Computed values

| Crystal | System | Functional | Remark | Result |
|---|---|---|---|---|
| single uncharged lead atom in free space | lowest spin-unrestricted state found | scalar-relativistic r2SCAN | lacks spin-orbit coupling, which matters here | net number of unpaired spins 2 |
| neutral Ga atom interacting with a neutral Ir atom in vacuum | lowest electronic state found, spin-unrestricted | scalar-relativistic Hartree-Fock | unlike r2SCAN's | difference between the numbers of majority- and minority-spin electrons at 1.3 Å 2; difference between the numbers of majority- and minority-spin electrons at 1.4 Å 2; difference between the numbers of majority- and minority-spin electrons at 1.5 Å 2 |
| neutral Ir atom interacting with a neutral Hg atom in vacuum | lowest electronic state found, spin-unrestricted | scalar-relativistic r2SCAN | - | difference between the numbers of majority- and minority-spin electrons at 2 Å 1; difference between the numbers of majority- and minority-spin electrons at 2.2 Å 3; difference between the numbers of majority- and minority-spin electrons at 2.4 Å 3; difference between the numbers of majority- and minority-spin electrons at 2.6 Å 3 |
| neutral Mg atom interacting with a neutral Nb atom in vacuum | lowest electronic state found, spin-unrestricted | scalar-relativistic r2SCAN | - | difference between the numbers of majority- and minority-spin electrons at 0.5 Å 3; difference between the numbers of majority- and minority-spin electrons at 0.6 Å 1; difference between the numbers of majority- and minority-spin electrons at 0.7 Å 1; difference between the numbers of majority- and minority-spin electrons at 0.8 Å 1; difference between the numbers of majority- and minority-spin electrons at 0.9 Å 1; difference between the numbers of majority- and minority-spin electrons at 1 Å 3 |
| neutral Kr atom interacting with a neutral Te atom in vacuum | lowest electronic state found, spin-unrestricted | scalar-relativistic r2SCAN | - | difference between the numbers of majority- and minority-spin electrons at 3.5 Å 2; difference between the numbers of majority- and minority-spin electrons at 3.75 Å 2 |
| an isolated pair of neutral Mn and Os atoms | lowest electronic state found, spin-unrestricted | scalar-relativistic r2SCAN | - | difference between the numbers of majority- and minority-spin electrons at 0.7 Å 3; difference between the numbers of majority- and minority-spin electrons at 0.8 Å 3; difference between the numbers of majority- and minority-spin electrons at 0.9 Å 3; difference between the numbers of majority- and minority-spin electrons at 1 Å 3; difference between the numbers of majority- and minority-spin electrons at 1.1 Å 3; difference between the numbers of majority- and minority-spin electrons at 1.2 Å 3 |
| neutral Be atom interacting with a neutral Cr atom in vacuum | lowest electronic state found, spin-unrestricted | scalar-relativistic r2SCAN | - | difference between the numbers of majority- and minority-spin electrons at 0.07 Å 2; difference between the numbers of majority- and minority-spin electrons at 0.1 Å 2; difference between the numbers of majority- and minority-spin electrons at 0.35 Å 2; difference between the numbers of majority- and minority-spin electrons at 1 Å 2; difference between the numbers of majority- and minority-spin electrons at 1.2 Å 2; difference between the numbers of majority- and minority-spin electrons at 1.8 Å 6 |
| neutral Ti atom interacting with a neutral Cr atom in vacuum | lowest electronic state found, spin-unrestricted | scalar-relativistic r2SCAN | - | difference between the numbers of majority- and minority-spin electrons at 0.5 Å 2; difference between the numbers of majority- and minority-spin electrons at 0.6 Å 0.00; difference between the numbers of majority- and minority-spin electrons at 0.7 Å 2; difference between the numbers of majority- and minority-spin electrons at 0.8 Å 0.00; difference between the numbers of majority- and minority-spin electrons at 0.9 Å 0.00; difference between the numbers of majority- and minority-spin electrons at 1 Å 0.00 |